| compound | system | functional | shortest Cr–As bond length, q = +1 [Å] | off-centre displacement of the Cr atom at charge +1 [Å] | shortest Cr–As bond length, q = 0 [Å] | off-centre displacement of the Cr atom at charge 0 [Å] | shortest Cr–As bond length, q = -1 [Å] | off-centre displacement of the Cr atom at charge -1 [Å] |
|---|---|---|---|---|---|---|---|---|
| luzonite Ga3AlAs4 | substitutional chromium impurity at the gallium site (CrGa), ordered phase of the alloy | HSE06 | 2.44 | 0.02 | 2.46 | 0.13 | 2.50 | 0.00 |